Within r2SCAN+rVV10, a Cl atom (bonded to Ir of the surface; one of 3 alike) of reacted GeCl4 (split into ClGe (on Ir) and 3 × Cl (on Ir)) on 0.25 ML O(fcc)/Ir(111)-(2×2) (coverage 0.98 per nm²) (remark: other products may be lower) is found to have a bond length Cl-Ir (to the surface) of 2.31 Å and a height above the adsorbate-free surface's top heavy atom of 1.1 Å.

Within harmonic transition-state theory on rev-vdW-DF2, the reaction Cu(hfac)2* → Cu(CF3C(O)CC(CF3)O)(hfac)* + H* on Al-terminated θ-CuAl2(001) precovered with 0.5 hfac per nm² (1.83 nm² cell, hfac: hexafluoroacetylacetonate) (remark: this method missed its lab check on clean surfaces' barriers; the surface itself rearranges; may be too fast, as any rise to the separated fragments isn't counted) is found to have a log10 of the reaction probability per collision from the gas (300 °C, if the layer doesn't block it) of 0.0.

A C atom (bonded to F, and to 3 Ru of the surface) of intact adsorbed CF on clean Ru(0001) surface (coverage 0.99 per nm²) was studied in r2SCAN+rVV10, where its bond length C-F equals 1.33 Å, its bond length C-Ru (to the surface) equals 2.01 Å and its height above the adsorbate-free surface's top heavy atom equals 1.2 Å.

ferroelectric orthorhombic (Pca2_1) HfO₂ with 1.56% uncompensated oxygen vacancies (per O site) (stress-free, Hf32O63 cell, uniform polarization reversal with oxygen crossing the cation planes, through Pbcm) was studied in LDA (remark: not checked against measurements), where its switching barrier equals 152.1 meV per formula unit, its energy of the reversed state relative to the start, with the dopants left in place equals 0.1 meV per formula unit and its spontaneous polarization (half the charge switched along c) equals 66.6 μC/cm².

An ordered monolayer of the thiol C2H6S (R-SH → RS* + H*, R = ethyl, H* on a surface anion) on bare anatase TiO2(101) (2.58 molecules per nm², 1 per cell) was studied in rev-vdW-DF2 (remark: this kind of calculation missed its lab check; protons moved, so the layer isn't quite the equation's product), where its monolayer thickness (from the uncoated surface's top atom to the molecules', not counting H) equals 2.8 Å.

the splitting of a free SeBr₃ molecule into neutral SeBr₂ and Br fragments was studied in CCSD(T)//ωB97X-D3(BJ) (remark: not checked against measurements), where its bond dissociation energy at 0 K equals 0.58 eV.

neutral aqueous hydrolysis of Si(OSiH₃)F₂–OSiH₃ (a cluster mimicking SiO₂) at the Si–O bond (3 further explicit waters, in pure water, associative path) was studied in LC-ωPBE-D3(BJ)/SMD//B3LYP-D4 (remark: this method missed its lab check), where its Gibbs energy barrier at 25 °C (largest rise from the reactants or any minimum reached first) equals 47.8 kJ/mol and its log10 of the Eyring rate per bond in s⁻¹ (25 °C, in pure water) equals 4.4.

gaseous c-C4HF7⁺ (doublet, rearranged, cation of: heptafluorocyclobutane) was studied in ωB97X-D3(BJ), where its least positive Hirshfeld charge on one F atom equals -0.02 e, its most positive Hirshfeld charge on one F atom equals 0.06 e, its lowest Hirshfeld spin population on one F atom equals 0.00 and its highest Hirshfeld spin population on one F atom equals 0.09.